First-principles data

harmonic transition-state theory on r2SCAN+rVV10//rev-vdW-DF2 predicts that SiFI* → SiI* + F* on the Si-terminated (10-11) surface of hexagonal MoSi<sub>2</sub> (remark: the same calculation in rev-vdW-DF2 missed its lab check on barriers) has a log10 k<sub>b</sub> (s⁻¹ per site, unit coverages) at 300 °C of 6.5.
harmonic transition-state theory on optB88-vdW//rev-vdW-DF2 gives the elementary step Si<sub>2</sub>H<sub>6</sub>_ad → 2 SiH<sub>3</sub>_ad on Rh(111) with a Cl precoverage of 4.0 × 10¹⁴ atoms/cm² (1.01 nm² cell) (remark: the same calculation in rev-vdW-DF2 missed its lab check on clean surfaces' barriers; an adsorbed state may be short-lived; the path may rise further; only an estimate, as no saddle converged; further bonds break past the saddle) a log10 k<sub>b</sub> (s⁻¹ per site, unit coverages) at 300 °C of -11.9.
harmonic transition-state theory on optB88-vdW//rev-vdW-DF2 gives acac(ads) + CH<sub>3</sub>CH<sub>2</sub>OH(ads) → Hacac(ads) + CH<sub>3</sub>CH<sub>2</sub>O(ads) on Mo(110) (Hacac: acetylacetone (enol), acac: acetylacetonate) (remark: the same calculation in rev-vdW-DF2 missed its lab check on barriers) a log10 k<sub>b</sub> (s⁻¹ per site, unit coverages) at 300 °C of 10.0.
harmonic transition-state theory on optB88-vdW//rev-vdW-DF2 gives the reaction RuOF* → RuO* + F* on Ru(0001) precovered with 13.8 Zn per nm² (1.02 nm² cell) (remark: the same calculation in rev-vdW-DF2 missed its lab check on clean surfaces' barriers; the surface itself rearranges) a log10 k<sub>b</sub> (s⁻¹ per site, unit coverages) at 300 °C of 6.4.
harmonic transition-state theory on optB88-vdW//rev-vdW-DF2 predicts that TaCl_ads + H_ads -> Ta_ads + HCl_ads on Al<sub>3</sub>Ta(110) (Al-terminated) (remark: the same calculation in rev-vdW-DF2 missed its lab check on barriers) has a log10 k<sub>b</sub> (s⁻¹ per site, unit coverages) at 300 °C of 12.1.
harmonic transition-state theory on rev-vdW-DF2 gives the reaction Cu(CH3N(CH3)CH2CH(CH2)O)(dmap)* → Cu(dmap)* + CH3N(CH3)CH2CH(CH2)O* on Al-terminated θ-CuAl2(001) (dmap: 1-dimethylamino-2-propoxide) (remark: this method missed its lab check on barriers; the surface itself rearranges; the barrier may be too low, as DFT didn't follow the whole path) a log10 k<sub>b</sub> (s⁻¹ per site, unit coverages) at 300 °C of -0.4.
harmonic transition-state theory on RPBE//rev-vdW-DF2 predicts that the elementary step *Si<sub>2</sub>H<sub>6</sub> → *SiH<sub>3</sub>SiH<sub>2</sub> + *H on Si-terminated C54-TiSi<sub>2</sub>(111) in the presence of 3.7 preadsorbed N(CH<sub>3</sub>)<sub>2</sub> per nm² (1.36 nm² cell) (remark: the layer rearranges into a higher form than its reference, and a lower one may exist; the barrier may be far too high, as the top wasn't joined to the reactant; no saddle, as the path falls straight to the products) has a log10 k<sub>b</sub> (s⁻¹ per site, unit coverages) at 300 °C of 0.6 and a log10 of the reactive sticking coefficient at 300 °C, neglecting site blocking by the layer of -22.2.
harmonic transition-state theory on optB88-vdW//rev-vdW-DF2 predicts that the reaction WBr5* + SiCl3* → WBr4* + SiBrCl3* on Si-terminated tetragonal WSi2(112) (remark: the same calculation in rev-vdW-DF2 missed its lab check on barriers; the surface itself rearranges; further bonds break past the saddle) has a log10 k<sub>b</sub> (s⁻¹ per site, unit coverages) at 300 °C of 7.2.
harmonic transition-state theory on rev-vdW-DF2 predicts that AlH<sub>2</sub>* + CoCl<sub>2</sub>* -> AlH<sub>2</sub>Cl* + CoCl* on Al/Co-terminated CoAl (110) (remark: this method missed its lab check on barriers; the program warned about an electronic state; the saddle is only one stage's, and another may be higher; DFT didn't follow the whole path) has a log10 k<sub>b</sub> (s⁻¹ per site, unit coverages) at 300 °C of 2.2.
harmonic transition-state theory on RPBE//rev-vdW-DF2 gives the reaction Mo((CH3)3CNH2)((CH3)3CN)(NH2)* → Mo((CH3)3CN)(NH2)* + (CH3)3CNH2* on Mo/N-terminated β-Mo2N(001) (remark: the program warned about an electronic state; the saddle is mainly another motion than the bond's breaking) a log10 k<sub>b</sub> (s⁻¹ per site, unit coverages) at 300 °C of 6.4.
harmonic transition-state theory on r2SCAN+rVV10//rev-vdW-DF2 gives the reaction Ti(N(CH3)2)2Cl* → Ti(N(CH3)2)Cl* + N(CH3)2* on Al-terminated Al3Ti(110) (remark: the same calculation in rev-vdW-DF2 missed its lab check on barriers; may include the slab's own magnetism; the program warned about an electronic state) a log10 k<sub>b</sub> (s⁻¹ per site, unit coverages) at 300 °C of 4.9.